First-principles data

HSE06 hybrid DFT predicts that lanthanum replacing zirconium paired with aluminum replacing zirconium in baddeleyite (zirconia) (charge -1, spin 1/2, about C1 symmetry, nucleus: Zr with 7 O at 2.03 to 2.36 Å, 2.15 Å from the atom with the most spin) (remark: this charge is never the stable one; the isotropic part is numerically unsure by about 3 MHz; the isotropic part lacks core polarization) has a ⁹¹Zr principal hyperfine coupling constant of smallest magnitude of 12.8 MHz, an intermediate-magnitude principal value of the ⁹¹Zr hyperfine tensor of 14.2 MHz and a largest-magnitude principal value of the ⁹¹Zr hyperfine tensor of 15.2 MHz. rev-vdW-DF2 predicts that the transition-state structure for F diffusing into CoSi2(110) (Co/Si termination) (F overlayer of 4.9 nm⁻² (4/cell), least-bound adatom between its lowest-energy sites at depth ≤ 2.15 Å and at 2.15–4.3 Å, the rest remaining on the surface) has a smaller of the two fluorine normal-mode frequencies transverse to the reaction path with the host immobilized of 135 cm^-1 and a vibrational wavenumber of F in the frozen host (upper of two modes normal to the path) of 327 cm^-1.